Mg2PbSnSe4 (Pmm2), neutral Se vacancy (site 2 of 4), 32-atom cell, from the pure elements / hybrid DFT (HSE06) / defect formation energy: 2.53 eV
ZnWNb$_{6}$ (I4/mmm), neutral tungsten-on-zinc antisite, 32-atom simulation cell, with respect to the elemental phases / DFT (PBEsol) / defect formation energy: -0.71 eV
Sr$_{4}$N$_{2}$HBr (R$\bar{3}$m), neutral hydrogen vacancy defect, 32-atom simulation cell, with respect to the elemental phases / DFT (PBEsol) / defect formation energy: 1.12 eV
Zr$_{2}$Hf$_{2}$O (P4/mmm), neutral hafnium vacancy defect (14-fold site), 40-atom simulation cell, with respect to the elemental phases / r²SCAN+SOC (remark: doubtful) / defect formation energy: 2.54 eV
W3MoS3Te5 (P1), neutral S vacancy (site 1 of 3), 24-atom cell, from the pure elements / rVV10 / defect formation energy: 3.49 eV
SrScAgSeTe2 (Cmcm), neutral Ag-on-Se antisite, 36-atom cell, from the pure elements / hybrid DFT (HSE06) (remark: doubtful: it includes the strain energy of another functional's geometry) / defect formation energy: 3.60 eV
NbTi$_{4}$N$_{4}$ (I4/m), neutral titanium-on-niobium antisite, 36-atom simulation cell, with respect to the elemental phases / DFT (r2SCAN) / defect formation energy: -0.86 eV
Y$_{5}$CS$_{5}$ (P$\bar{1}$), neutral yttrium vacancy defect (site 2 of 3), 33-atom simulation cell, with respect to the elemental phases / MACE-MPA-0 (machine-learned potential) / defect formation energy: 3.87 eV